DFT results

Q: What does DFT-LDA give for chalcopyrite CuGaSe2 in I-42d (+1.6% uniaxial strain along [100])?
A: The frequency of the lowest Γ-point optical mode (negative values denote imaginary frequencies) is 67.55 cm-1.

Task: estimate the r²SCAN result for Ca3Ni2O5 in Immm.
Answer: magnetization M 0.00 Bohr magnetons per atom